{"compound": "bare RuAl(110)", "system": "ordered monolayer of the alkyne C12H5F17 (R-C≡CH → RCC* + ½ H2, R = 1H,1H,2H,2H-perfluorodecyl), 2.66 molecules per nm², 1 per cell", "method": "rev-vdW-DF2", "remark": "r2SCAN+rVV10's magnetism here may be an artefact", "number of gauche torsions along the tails, Ng [per cell]": 0, "avg. no. of bonds to substrate [per molecule]": 6, "mean C_ads–Al_surf bond length [Å]": 2.06, "mean C_ads–Ru_surf bond length [Å]": 2.14}
{"compound": "clean wz-ZnO(10-10) surface", "system": "ordered monolayer of the thiol C11H24S (R-SH → RS* + H*, R = undecyl, H* on a surface anion), 4.47 molecules/nm², 3 per cell", "method": "rev-vdW-DF2", "number of gauche torsions along the tails, Ng [per cell]": 0, "avg. no. of bonds to substrate [per molecule]": 1.67, "mean S_ads–Zn_surf bond length [Å]": 2.41}